Simulation summary

VPt2Sb3 (P21/m) by r2SCAN+rVV10 → maximum on-site magnetic moment 1.83 μB, volume magnetization μ_0M 0.00 T, absolute value of the spin polarization at E_F 0.00 %
Mn2VSi (Fm-3m) by r2SCAN → maximum on-site magnetic moment 0.87 μB, volume magnetization μ_0M 0.26 T, absolute value of the spin polarization at E_F 100 %
Fe2Ge (#57) by r2SCAN+rVV10 → maximum on-site magnetic moment 2.77 μB, volume magnetization μ_0M 1.53 T, absolute value of the spin polarization at E_F 58 %, lowest energy among non-FM spin configurations, referenced to FM 26 meV per magnetic atom
MoMn3As3 (P4/nmm) by r2SCAN+rVV10 → maximum on-site magnetic moment 3.61 μB, volume magnetization μ_0M 0.79 T, absolute value of the spin polarization at E_F 15 %, lowest energy among non-FM spin configurations, referenced to FM 9 meV per magnetic atom
Fe7Te2I10 (#12) by r2SCAN+U+rVV10 (remark: the magnetic order is undecided) → maximum on-site magnetic moment 3.64 μB, volume magnetization μ_0M 0.07 T, lowest energy among non-FM spin configurations, referenced to FM -40 meV per magnetic atom
Cm6NiSi2 (P-62m) by r2SCAN → maximum on-site magnetic moment 7.15 μB, volume magnetization μ_0M 2.35 T, absolute value of the spin polarization at E_F 18 %, lowest energy among non-FM spin configurations, referenced to FM 9 meV per magnetic atom
Ba2FeCrO5 (#189) by r2SCAN+U → maximum on-site magnetic moment 3.64 μB, volume magnetization μ_0M 0.00 T, lowest energy among non-FM spin configurations, referenced to FM -120 meV per magnetic atom
MgMn2Rh2P4 (#11) by r2SCAN+rVV10 → maximum on-site magnetic moment 3.35 μB, volume magnetization μ_0M 0.00 T, absolute value of the spin polarization at E_F 0.00 %, lowest energy among non-FM spin configurations, referenced to FM -47.5 meV per magnetic atom
BiRuF7 (C2/m) by r2SCAN+rVV10 (remark: the magnetic order is undecided) → maximum on-site magnetic moment 1.06 μB, volume magnetization μ_0M 0.00 T, lowest energy among non-FM spin configurations, referenced to FM -1 meV per magnetic atom
Ni3Pd4Ag (#123) by r2SCAN (remark: the magnetic order is undecided) → maximum on-site magnetic moment 1.01 μB, volume magnetization μ_0M 0.41 T, absolute value of the spin polarization at E_F 73 %, lowest energy among non-FM spin configurations, referenced to FM 1 meV per magnetic atom
Sc3ZrCo3Pd4Sn4 (#160) by r2SCAN (remark: the magnetic order is undecided) → maximum on-site magnetic moment 1.73 μB, volume magnetization μ_0M 0.00 T, absolute value of the spin polarization at E_F 0.00 %, lowest energy among non-FM spin configurations, referenced to FM -6 meV per magnetic atom
MnBe (#221) by r2SCAN → maximum on-site magnetic moment 2.79 μB, volume magnetization μ_0M 1.59 T, absolute value of the spin polarization at E_F 53 %, lowest energy among non-FM spin configurations, referenced to FM 52.7 meV per magnetic atom